Simulation summary

compound	symmetry	system	method	result
(010) monoclinic ordered Cd0.8Hg0.2S0.8Te0.2 surface	Cm	thickness t = 8.4 Å	Stillinger-Weber (force field)	surface energy 0.77 J/m²
tetragonal Mo5 Nb1 Ta2	I4/mmm	Hf atom occupying a Nb lattice site (HfNb), 1/4 substitution	HSE06	substitution energy 0.69 eV